DFT results

When MoP (P-6m2) is calculated with r²SCAN, the e-ph-limited resistivity at room temperature, minimised over current direction is 9.09 micro-ohm cm, the maximum-to-minimum directional resistivity ratio is 1.38, the ρph(77 K) from Ziman's formula with r2SCAN is 0.96 micro-ohm cm, the phonon-limited (1/ρ)(dρ/dT) at room temperature from r2SCAN is 0.41 % per K, the Drude relaxation time at room temperature (r2SCAN) is 14.5 fs and the intraband plasma energy at the r2SCAN level is 5.51 eV.